Computed values

* substitutional Y on the Ni site in amorphous Ni50Zr50, averaged over sites: PBEsol on r²SCAN geometries (remark: not checked against measurements; a learned potential made the glass; only 2 sites gave a value) substitution energy with bulk Y and bulk Ni as reference states 2.22 eV
* near-interface V_O–H defect in an a-HfO2/ML WS2 stack, 1.1 angstroms inside the HfO2 (amorphous) from interface 1: TASK (remark: one site in one model; one charge is only metastable; the passivant doesn't stay bonded at the defect; the same calculation in HSE06 missed its lab check) defect level (+2/+1) above the valence band edge of monolayer WS2 -0.31 eV
* rutile TiO2 (P4_2/mnm), defect pair of a H interstitial and a Mg substitutional on Ti, charge 0, spin 1/2, about C1 symmetry, nucleus: Ti with 6 O at 1.84 to 2.09 Å, 2.09 Å from the atom with the most spin: PBEsol on HSE06 geometries (remark: this charge is never the stable one) isotropic HFCC of titanium-47 2.29 MHz, dipolar hyperfine constant T for ⁴⁷Ti (A∥ = a_iso + 2T) -0.11 MHz, e²qQ/h of ⁴⁷Ti -20.1 MHz, net unpaired spin inside the atomic Voronoi polyhedron -0.018 electrons
* Ni3Si (Pm-3m), vacancy-mediated Os diffusion, occupying the Ni lattice site, associated with a missing Ni atom: PBEsol on r²SCAN geometries (remark: not checked against measurements; activation energies built on it missed their lab check) Em (3D) 1.38 eV, highest transition-state energy among the impurity hops, referenced to the ground-state impurity–vacancy complex 1.38 eV
* cubic Y2O3, Fe substitutional on Y, charge 0, spin 5/2, on the Y site with 6 O at a mean 2.28 Å, about S6 symmetry, nucleus: Fe with 6 O at 2.12 to 2.13 Å, part of the defect and with the most spin: HSE06 (remark: transition-metal guests' couplings missed their lab check; the orbital term is left out, and may be large) ⁵⁷Fe Fermi contact coupling -21.1 MHz, ⁵⁷Fe dipolar hyperfine parameter A_dip (A∥ = A_iso + 2A_dip) -0.05 MHz
* amorphous GaZnO_x (Ga/Zn = 1/1), O atom (neighbours Zn at 1.86 Å (which has 5 O), Ga at 1.88 Å (5 O), Zn at 1.94 Å (5 O)), undefected host, quenched structure no. 8, broadening width 1 eV, energies corrected to reproduce the experimental peak in ZnO: r²SCAN with half a core hole (remark: such values missed their lab check; a learned potential made the glass) leading-edge position of the O K-edge XAS at σ_abs = 0.25 Mb 532.30 eV, O K-edge XAS centroid (528–548 eV) 539.16 eV, photon energy of the 1st of 2 absorption maxima at the oxygen K edge 536.2 eV, O K-edge NEXAFS peak energy (2nd peak out of 2) 546.2 eV
* Pca21 HfO2 with Se replacing 3.12% of the anions, cell and ions relaxed to zero stress, Hf32O62Se2 cell, single-domain state, 1 along the long axis, 3 along P measured from the fluorite phase: LDA (remark: not checked against measurements) elastic constant C44 57 GPa, elastic constant C55 95 GPa, elastic constant C66 136 GPa
* hydroxyl-terminated hexagonal La2O3(0001) with a surface OH density of 10.0 nm⁻², C atom (bonded to O and 2 C) of intact adsorbed acetylacetone (enol), adsorption density 0.83 nm⁻²: HSE06 ΔSCF on r²SCAN+rVV10 geometries (remark: its lab check passed, but had no case like this; one of several forms of this termination; the surface is metastable, as it has a lower form; at best metastable, as a reacted form is lower; a bond of the surface opens; a little less sure, as it converged slowly) C 1s binding energy (referenced to the vacuum level of the adsorbate-free surface, calibrated to one measured line) 290.11 eV
* wurtzite AlN (P6_3mc), vanadium substitutional on Al, charge 0, spin 1, about C3v symmetry, nucleus: V with 4 N at 1.96 to 2.01 Å, part of the defect and with the most spin: PBEsol on HSE06 geometries (remark: not checked against measurements) ⁵¹V quadrupolar coupling constant 0.08 MHz
* bare β-Si3N4(10-10), surface Si atom (bonded to 3 N, and to Cl of the adsorbate; 0.4 Å above the adsorbate-free surface's top heavy atom) beside reacted SiH2Cl2 (split into ClH2Si (on N) and Cl (on Si)), coverage 0.76 per nm²: HSE06 ΔSCF on r²SCAN+rVV10 geometries (remark: its lab check passed, but had no case like this; other products may be lower) Si 2p3/2 binding energy (referenced to the vacuum level of the adsorbate-free surface, calibrated to one measured line) 108.18 eV, Si 2p3/2 BE shift from the substrate signal 0.74 eV
* intermediate in the aqueous cleavage of the Si-Si bond of Si(SiH3)F2-SiH3 (a cluster model of silicon) by HF2⁻, no further explicit waters, etchant at 1 mol/L, associative path; at this point: adduct: ωB97M-V/SMD//B3LYP-D4 Si-Si Wiberg bond order (bond to the leaving group) 0.92, IAO charge on the central Si atom 1.21 e, net atomic charge of the leaving Si from IAO population analysis 0.32 e
* perovskite BaZrO3 with 1 La and 1 K for Ba per 8 formula units, zero-stress geometry in P-4m2, lowest-energy atomic arrangement found, axes chosen so that apc ≤ bpc ≤ cpc: LDA (remark: not checked against measurements) a 4.109 Å, unit cell parameter b 4.109 Å, lattice parameter c 4.155 Å, volume per f.u. 70.17 Å^3, average cation–anion–cation bond angle between linked octahedra 166.2 deg